Calculations on a zinc-blende BP(110) slab (6.4-Å-thick slab) with PBEsol+D3(BJ) yield an ionization potential of 5.70 eV.